HSE06 predicts that the complex formed by Ba replacing Hf and F replacing O in baddeleyite-type hafnium oxide (on the O site with 3 Hf neighbours at a mean 2.08 Å, net spin 1 μB at charge -2 and 0 μB at charge -3) (remark: it has rearranged away from the named sites; one charge is never the lowest (negative U)) has a (-2/-3) defect level above the top of the valence band of 5.54 eV and a (-2/-3) defect level below the bottom of the conduction band of 0.18 eV.

rev-vdW-DF2 gives the reaction Hf(CH3O)(MeCp)* → Hf(CH3O)* + (MeCp)* on Si-terminated HfSi(210) (axes b < c < a) (remark: DFT didn't follow the whole path) a stretched Hf-C bond length in the TS geometry (bond breaking) of 2.45 Å, an abs(ν_imag) at the TS, rigid slab of 37 cm^-1, a net Bader charge of the adsorbate at the transition state of -0.22 e and a change in forward activation energy on including zero-point energy of -0.07 eV.

r2SCAN ΔSCF predicts that interstitial Pt in 4H-SiC (space group P63mc) (4H polytype, charge 0, atom: Si with 3 C at 1.79 to 2.05 Å and 1 Pt at 2.13 Å, 2.1 Å from the defect) (remark: such values missed their lab check; the frozen core may make Si's shifts 10 to 20% too large) has a ΔEB(Si 2p) relative to the same site in the perfect lattice of -0.27 eV, a Si 2p core-level shift with respect to the site-averaged pristine bulk value of -0.29 eV, an initial-state component of the silicon 2p XPS chemical shift, referenced to the same crystallographic site in the defect-free host of 0.10 eV and a core-hole screening component of the silicon 2p XPS chemical shift vs. the same crystallographic site in the defect-free crystal of -0.37 eV.

binary-encounter-Bethe (BEB) theory on G0W0 levels//ωB97X-D3(BJ) predicts that gaseous BBr (name: boron monobromide) (remark: not checked against measurements) has a total electron ionization cross section at 10 eV of 0.00147 Å², a total electron ionization cross section at 12 eV of 0.316 Å², a total electron ionization cross section at 15 eV of 1.27 Å², a total electron ionization cross section at 20 eV of 2.84 Å², a total electron ionization cross section at 30 eV of 4.76 Å² and a total electron ionization cross section at 50 eV of 6.02 Å².

PBE0-D3(BJ)/SMD//B3LYP-D4 with 12 explicit outer waters predicts that the electrode reaction [Ni(NH3)4(H2O)2]³⁺ + e⁻ ⇄ [Ni(NH3)4(H2O)2]²⁺ (aqueous) (remark: the method's mean absolute error on like measurements is 0.19 V) has a standard reduction potential vs. SHE of 1.67 V.

r2SCAN+rVV10 on r2SCAN geometries gives Ni_i in amorphous La2Si2O7 (charge -1, Fermi level at mid-gap, mean over cells' lowest sites) (remark: not checked against measurements; a learned potential made the glass) a solution energy with bulk nickel as the reference state of 3.30 eV and a solution energy relative to a free Ni atom of -1.55 eV.

ωB97X-D3(BJ) gives gaseous CrO2(NMe2)2⁻ (doublet, anion of: bis(dimethylamido)dioxochromium) a zero-point vibrational energy of 4.616 eV.

LDA on PBEsol geometries gives random substitution of iridium by niobium in iridium (space group Fm-3m) (12.0 per 100 lattice sites) a g(EF), electronic density of states per atom at the Fermi level of 0.82 states/(eV atom).

r2SCAN+rVV10 predicts that the etch step (*N)2SnF2 + HCl(g) → (*N)SnClF2 + *NH (HCl breaking the Sn-N back bond; once the site has reacted with 1 HF; Sn in place of the reacting Si atom; the site also has a dative bond to *NH2) on NH2/NH-terminated β-Si3N4(0001) (6.0 NH2/nm², 6.0 NH/nm²) (1.50 nm² cell) (remark: a proton is already shared or passed in the adsorbed state) has a ZPE(TS) − ZPE(adsorbed reactant) of -0.16 eV and a ZPE correction to E_ads (before reaction) of 0.18 eV.

r2SCAN gives a Ga atom (bonded to 5 O; 3.53 Å from the defect) at interstitial H (charge +1; as a hydroxyl; nearest metals Ga at 2.4 Å, Zn at 2.5 Å, In at 2.6 Å, In at 2.8 Å and Zn at 3.4 Å) in amorphous indium gallium zinc oxide with an atomic ratio of In:Ga:Zn = 1:4:1 (remark: not checked against measurements; a learned potential made the glass; without the cell's charged background, about 0.2 eV higher per unit of positive charge; with the core hole its sign may differ) an initial-state chemical shift of the Ga 1s binding energy from its mean in the defect-free film of -0.02 eV and an initial-state ΔBE(Ga 1s) vs. the same atom without the defect of 0.15 eV.

ωB97M-V/SMD//B3LYP-D4 predicts that the aqueous cleavage of the Si-H bond of Si-H at a corner of a ten-atom cage cut from silicon and capped with H, as on a (111) face (a cluster model of silicon) by water (helped by NH3) (3 further explicit waters, etchant at 1 mol/L, associative path) (remark: this method missed its lab check; in ωB97M-V/SMD it lies below a neighboring minimum, so is no barrier from that side) has a Gibbs energy ΔG of transition state 3 (hydrogen transfer step) with respect to infinitely separated reactants at 25 °C of 98.3 kJ/mol.

HSE06 gives substitutional Hf on an In site near the amorphous HfO2/amorphous In3GaZn2O8 interface (0.8 Å into the amorphous In3GaZn2O8 from interface 2, at a site bonded to 6 O, Fermi level at the VBM of amorphous In3GaZn2O8, against hcp Hf and tetragonal In) (remark: one site in one model; a hybrid's energy for a metal is a doubtful reference; not checked against measurements) a defect formation energy E_f for q = +1 of -8.00 eV.

r2SCAN on HSE06 geometries gives Sn replacing Y in cubic yttrium oxide (charge 0, spin 1/2, on the Y site with 6 O at a mean 2.28 Å, about S6 symmetry, nucleus: Y with 6 O at 2.25 to 2.33 Å, 3.51 Å from the atom with the most spin, mean of 6 alike) (remark: this charge is never the stable one) a net spin within the atom's Voronoi cell of 0.008 electrons.

LC-ωPBE-D3(BJ)/SMD//B3LYP-D4 gives aqueous-phase B–O bond breaking in the BF2-OSi(OH)3 borosilicate-glass cluster model by HF and H3PO4 (3 further explicit waters, etchant at 1 mol/L, its parts already together, associative path) (remark: this method missed its lab check; in ωB97M-V/SMD it lies below a neighboring minimum, so is no barrier from that side) a Gibbs activation energy ΔG‡ of TS1 measured from the separate reactants (2 H transfers with formation of the B-F bond, 25 °C) of 19.5 kJ/mol and a free energy of the hydrogen-transfer transition state TS2 with respect to the isolated reactants at 25 °C of -32.0 kJ/mol.

r2SCAN+rVV10 predicts that one Sr atom on free-standing monolayer 1H-MoS2 with three empty S columns about one ring (where it lands, in a periodic sheet of 75 atoms) has a HOMO level, with the atom-side vacuum level as zero of -4.80 eV and a LUMO level, with the atom-side vacuum level as zero of -4.08 eV.

HSE06 on r2SCAN geometries predicts that a Zn atom (bonded to 4 O; 2.28 Å from the defect) at interstitial H (charge -1; as a hydroxyl; nearest metals Zn at 2.3 Å, In at 2.5 Å, Zn at 2.5 Å, In at 2.7 Å and In at 3.0 Å) in amorphous In-Ga-Zn oxide (In:Ga:Zn = 3:1:1) (remark: such values missed their lab check; a learned potential made the glass; metals trap two of the electrons, and in HSE06 such forms are almost never as stable as charge +1; the sign means little, as η is near 1) has a ⁶⁷Zn quadrupolar coupling constant C_Q of 12.3 MHz.